Compound  Case  Theory  Remark  Result
the reaction CH3OH* → CH3O* + H* on Rh(111) precovered with 2.5 Me-amd per nm²  1.57 nm² cell, Me-amd: N,N'-dimethylacetamidinate  RPBE//rev-vdW-DF2  -  activation barrier from the adsorbed reactant 1.19 eV; reverse activation barrier from the separately adsorbed products 0.77 eV
the reaction CH3OH* → CH2OH* + H* on Mo(321) precovered with 1.8 acac per nm²  1.67 nm² cell, acac: acetylacetonate  optB88-vdW//rev-vdW-DF2  the same calculation in rev-vdW-DF2 missed its lab check on clean surfaces' barriers; the layer has a lower arrangement that the search missed  activation barrier from the adsorbed reactant 0.79 eV; reverse activation barrier from the separately adsorbed products 1.22 eV
elementary step Al(CH3CH(CH2)CH3)Cl* → CH3CH(CH2)CH3* + AlCl* over RuAl(110) (Al/Ru-terminated)  -  r²SCAN+rVV10//rev-vdW-DF2  the same calculation in rev-vdW-DF2 missed its lab check; the slab's lower magnetic state isn't used  activation barrier from the adsorbed reactant 0.24 eV
Ru(CH2CHCH2)2(a) → Ru(CH2CHCH2)(CH2CCH2)(a) + H(a) on the Ru(0001) facet  -  rev-vdW-DF2  this method missed its lab check  activation barrier from the adsorbed reactant 0.46 eV
reaction CH3OH* → CH3* + OH* on Ir(211) precovered with 1.6 hfac per nm²  1.82 nm² cell, hfac: hexafluoroacetylacetonate  rev-vdW-DF2  this method missed its lab check on clean surfaces' barriers  activation barrier from the adsorbed reactant 1.65 eV; reverse activation barrier from the separately adsorbed products 2.23 eV
dissociation of adsorbed AlCl2I into AlCl2* and I* on Al-terminated ZrAl3(110) (D0₂₃ structure)  -  RPBE//rev-vdW-DF2  the saddle is mainly another motion than the bond's breaking  activation barrier from the adsorbed reactant 0.00 eV; energy of the transition state relative to the gas-phase reactant -1.44 eV
dissociation of adsorbed Nb(CH3)3Cl2 into adsorbed Nb(CH3)3Cl and Cl on the I-covered, Si-terminated NbSi2(10-12) surface (5.2 I nm⁻²)  slab area 1.53 × 10⁻¹⁴ cm² per cell  RPBE//rev-vdW-DF2  the surface itself rearranges; the layer rearranges into a higher form than its reference, and a lower one may exist; the reactant is unbound in this method, so this means little  activation barrier from the adsorbed reactant 3.73 eV
reaction HfCp2Cl* → HfCpCl* + (Cp)* on Si-terminated HfSi(210) (axes b < c < a)  -  rev-vdW-DF2  this method missed its lab check  activation barrier from the adsorbed reactant 0.35 eV
reaction AlH3(N(CH3)3)* → AlH2(N(CH3)3)* + H* on Al-terminated Al3Ta(110) precovered with 7.2 CH3 per nm²  slab area 1.4 × 10⁻¹⁴ cm² per cell  optB88-vdW//rev-vdW-DF2  the same calculation in rev-vdW-DF2 missed its lab check on clean surfaces' barriers; an adsorbed state may be short-lived; the layer has a lower arrangement that the search missed; only an estimate, as no saddle converged  activation barrier from the adsorbed reactant 0.13 eV
reaction Al(CH3)2Cl* → Al(CH3)Cl* + CH3* on Al-terminated θ-CuAl2(001) precovered with 1.1 iPr-amd per nm²  1.83 nm² cell, iPr-amd: N,N'-diisopropylacetamidinate  r²SCAN+rVV10//rev-vdW-DF2  the same calculation in rev-vdW-DF2 missed its lab check on clean surfaces' barriers  activation barrier from the adsorbed reactant 0.43 eV; energy of the transition state relative to the gas-phase reactant -1.05 eV
step CO2* → CO* + O* on CO-precovered NiSi(111) (Ni/Si termination, 8.6 CO nm⁻²)  slab area 1.16 × 10⁻¹⁴ cm² per cell  r²SCAN+rVV10//rev-vdW-DF2  the same calculation in rev-vdW-DF2 missed its lab check on clean surfaces' barriers; the layer rearranges into a higher form than its reference, and a lower one may exist  activation barrier from the adsorbed reactant 0.49 eV
the reaction AlHF2* → AlF2* + H* on Al-terminated NiAl(100)  -  RPBE//rev-vdW-DF2  -  activation barrier from the adsorbed reactant 0.29 eV; energy of the transition state relative to the gas-phase reactant -1.60 eV
the reaction Co(tmeda)Cl2* → Co(tmeda)Cl* + Cl* on Co/Si-terminated CoSi(100) precovered with 14.1 Si per nm²  1.56 nm² cell, tmeda: tetramethylethylenediamine  RPBE//rev-vdW-DF2  the surface itself rearranges; an adsorbed state may be short-lived; the top lies below the separated reactants or products  activation barrier from the adsorbed reactant -0.10 eV
the reaction cyclo[CCCHCHCHCH]* → cyclo[CCCCHCHCH]* + H* on Si/Ti-terminated C54-TiSi2(131) (axes a < b < c)  -  optB88-vdW//rev-vdW-DF2  the same calculation in rev-vdW-DF2 missed its lab check  activation barrier from the adsorbed reactant 1.39 eV
the reaction CHOH* → CH* + OH* on Al-terminated Ni2Al3(10-11)  -  rev-vdW-DF2  this method missed its lab check  activation barrier from the adsorbed reactant 0.25 eV
reaction Sc(Me-amd)Cp2* → Sc(cyclo[CCHCHCHCH])(Me-amd)(Cp)* + H* on Al/Sc-terminated Al3Sc(111) precovered with 6.9 CH3 per nm²  2.03 nm² cell, Me-amd: N,N'-dimethylacetamidinate  optB88-vdW//rev-vdW-DF2  the same calculation in rev-vdW-DF2 missed its lab check on clean surfaces' barriers  activation barrier from the adsorbed reactant 1.99 eV; energy of the transition state relative to the gas-phase reactant 1.06 eV